First-principles data

DFT-PBEsol run on Al diffusion along the Σ13 (431)[-111] symmetric tilt grain boundary in bcc Mo (remark: the same calculation in r2SCAN missed its lab check) finished: energy of the substitutional Al above the most stable state of Al there = 0.00 eV, energy of the pair of substitutional Al and a vacancy on Mo sites above the most stable state of Al there = 1.63 eV, energy of the Al interstitial or interstitialcy above the most stable state of Al there = 1.66 eV
DFT-PBEsol run on Al diffusion along the Σ11 (332)[1-10] symmetric tilt grain boundary in fcc Cu (remark: the same calculation in r2SCAN missed its lab check) finished: energy of the substitutional Al above the most stable state of Al there = 0.00 eV, energy of the pair of substitutional Al and a vacancy on Cu sites above the most stable state of Al there = 0.50 eV, energy of the Al interstitial or interstitialcy above the most stable state of Al there = 0.80 eV